When CuAl2-type FeSn<sub>2</sub> is calculated with PBEsol+DMFT (remark: not the ground state), the largest screened d-shell local moment in the paramagnetic phase is 1.456 μ_B and the largest instantaneous d-electron local moment is 2.152 μ_B. We ran PBEsol+DMFT on the (100) surface of Ni<sub>4</sub>Cu<sub>3</sub> [I4/mmm] (3.7 Å film) and found that its largest screened d-shell local moment in the paramagnetic phase is 0.713 μ_B, its largest instantaneous d-electron local moment is 1.032 μ_B and its quasiparticle mass enhancement factor m*/m<sub>b</sub> is 5.973. We ran PBEsol+DMFT on ZrTiWTe<sub>6</sub> [P312] and found that its largest screened d-shell local moment in the paramagnetic phase is 0.119 μ_B, its largest instantaneous d-electron local moment is 1.581 μ_B and its quasiparticle mass enhancement factor m*/m<sub>b</sub> is 1.041. We ran PBEsol+DMFT on ScTiGe [P4/nmm] and found that its largest screened d-shell local moment in the paramagnetic phase is 0.298 μ_B, its largest instantaneous d-electron local moment is 1.663 μ_B and its quasiparticle mass enhancement factor m*/m<sub>b</sub> is 1.214. When titanium on the manganese site (Ti<sub>Mn</sub>) in YMnCrSi<sub>2</sub> [I-4m2] (1 in 5) is calculated with PBEsol+DMFT, the largest screened d-shell local moment in the paramagnetic phase is 2.838 μ_B and the largest instantaneous d-electron local moment is 3.285 μ_B. We ran PBEsol+DMFT on the (10-11) surface of Rh<sub>2</sub>AgSn<sub>4</sub> [R-3m] (7.3 Å film) and found that its largest screened d-shell local moment in the paramagnetic phase is 0.037 μ_B, its largest instantaneous d-electron local moment is 1.121 μ_B and its quasiparticle mass enhancement factor m*/m<sub>b</sub> is 1.038. We ran PBEsol+DMFT on iron on the aluminum site (Fe<sub>Al</sub>) (next to 9 Al and 3 Mo) in MoAl<sub>5</sub> [R-3c] (3.33% Fe) and found that its largest screened d-shell local moment in the paramagnetic phase is 1.936 μ_B and its largest instantaneous d-electron local moment is 2.318 μ_B. We ran PBEsol+DMFT on germanium on the manganese site (Ge<sub>Mn</sub>) (4-fold site) in CuMn<sub>5</sub>S<sub>8</sub> [I-4m2] (1 in 10) and found that its largest screened d-shell local moment in the paramagnetic phase is 3.910 μ_B and its largest instantaneous d-electron local moment is 4.032 μ_B.